First-principles data

At the optPBE-vdW level, the (101) surface plane of AuPt4 (I4/m) (10.0 Å film) shows an E_vac − E_F of 5.42 eV.

According to DFT-r2SCAN, the (100) surface plane of NbCoGe2 (P4/nmm) (9.2 Å film) has an E_vac − E_F of 4.53 eV.

At the DFT-HSE06 level, the (0001) surface of Sr3IrN3 (P63/m) (13.1 Å film) shows an E_vac − E_F of 2.91 eV.

According to DFT-PBEsol, a (101) film of Sr2Ag2In (about 9 Å thick (on the ordered crystal's own axes), with Na for the outermost Sr) has an E_vac − E_F of 2.90 eV.

At the BEEF-vdW level, the (111) surface plane of Mg6Si2N (Fm-3m) (19.5 Å film) shows an E_vac − E_F of 4.07 eV.

According to DFT-r2SCAN, the (110) surface of MgPt8 (I4/mmm) (5.9 Å film) has an E_vac − E_F of 5.51 eV.

At the DFT-PBEsol level, the (11-20) surface plane of MoBaF6 (R-3) (15.9 Å film) shows an E_vac − E_F of 4.38 eV.

At the DFT (LDA) level, the (11-20) surface of ZrTiAs2 (P-3m1) (3.7 Å film) shows an E_vac − E_F of 4.93 eV.